Simulation summary

Al2Ru2Sc (I4/mmm, no. 139) was studied in DFT (r2SCAN), where its ΔHf equals -0.72 eV/atom.
BeAgLiGeS4 (Pc, no. 7) was studied in hybrid DFT (HSE06), where its calculated min. direct gap equals 3.26 eV, its calculated Eg^SOC equals 3.16 eV, its volumetric mass density equals 3.50 g cm⁻³ and its energy above the lowest-energy combination of other phases equals 5 meV per atom.
Within DFT (r2SCAN), Pb2KCl5 (P21/c, no. 14) is found to have a calculated min. direct gap of 4.22 eV. As measured, it has a band gap of 4.79 eV (monoclinic).
Within r2SCAN+rVV10, Y2BaS4 (Pnma, no. 62) is found to have a volume per atom of 25.5 Å³/atom.
NbTiSe4 (P2/m, no. 10) was studied in r2SCAN+D4, where its compression modulus equals 37 GPa.
Within PET-MAD, on structures that it relaxed and DFT didn't, a (100)-oriented surface of magnesiochromite (Cr2MgO4) (remark: on (100), next to Cr) is found to have an activation energy for dissociative chemisorption of CO2(g) (ML potential energies and geometries) of 0.42 eV, a dissociation barrier of adsorbed CO2 (MLIP, on MLIP-relaxed structures) of 0.93 eV, an ETS for CO2 dissociation (relaxed and evaluated with an ML potential) of 0.42 eV and a co-adsorption energy of neighbouring CO2 fragments from a machine-learning interatomic potential at its own optimised geometries of -0.39 eV.
Within DFT (r2SCAN), ZnMg3O4(10-10) (P63mc, no. 186) is found to have a specific surface energy of 1.32 J/m².
Within DFT (r2SCAN), TiMn2Te4 (Pnma, no. 62) is found to have a volumetric mass density of 6.04 g cm⁻³, an energy above the lowest-energy combination of other phases of 78 meV per atom, a cohesive energy per atom of 3.51 eV/atom and an electronic density of states at the Fermi level N(EF) of 0.31 per eV per atom.